Compound; System; Functional; Remark; Result
InGaZnO4 in a low-density amorphous state at 5.24 g/cm³; "Ga atom (bonded to 4 O; 2.60 Å from the defect) at an O vacancy (charge +2; the missing O was bonded to 2 Ga and 2 Zn; nearest metals Zn at 1.8 Å, Zn at 2.5 Å, Ga at 2.5 Å, Ga at 2.6 Å and Zn at 3.5 Å)"; HSE06 on r2SCAN geometries; "such values missed their lab check; a learned potential made the glass; includes a lasting rearrangement of the glass"; ⁷¹Ga C_Q -11.8 MHz
hydroxylated α-quartz SiO2(0001) surface with a geminal silanol density of 9.7 OH/nm²; etch step (*O)2SiF(OH) + HF(g) → (*O)SiF2(OH) + *OH (HF breaking the Si-O back bond), 1.44 nm^2 surface supercell; transition-state theory on rev-vdW-DF2//r2SCAN+rVV10; r2SCAN+rVV10 missed its lab check on barriers; "log10 of the rate per empty site in s⁻¹ for gas-phase reactant at 1 Torr crossing the barrier at 25 °C -16.4; log10 of the rate per empty site in s⁻¹ for gas-phase reactant at 1 Torr crossing the barrier at 250 °C -8.3; log10 of the rate per empty site in s⁻¹ for gas-phase reactant at 1 Torr crossing the barrier at 600 °C -3.9; log10 k_ads→TS (s⁻¹) at 25 °C, adsorbed state as reactant -14.3; log10 k_ads→TS (s⁻¹) at 250 °C, adsorbed state as reactant -2.8; log10 k_ads→TS (s⁻¹) at 600 °C, adsorbed state as reactant 3.3"